{"formula": "Sc2CuAl", "sg": "P4/mmm", "xc": "HSE12s", "DOS within ~0.4 eV of E_F [states/eV per atom]": 0.498}
{"formula": "TaW2Mo2", "sg": "R-3m", "case": "vanadium replacing W, 1-in-14 replacement", "xc": "hybrid DFT (HSE06)", "DOS within ~0.4 eV of E_F [states/eV per atom]": 0.346}
{"formula": "La5Sb3Br", "sg": "P6_3/mcm", "xc": "r2SCAN+SOC", "DOS within ~0.4 eV of E_F [states/eV per atom]": 0.728}
{"formula": "NiCuAl2", "sg": "Fm-3m", "case": "Li replacing Cu, 1-in-8 replacement", "xc": "r2SCAN+SOC", "DOS within ~0.4 eV of E_F [states/eV per atom]": 0.223}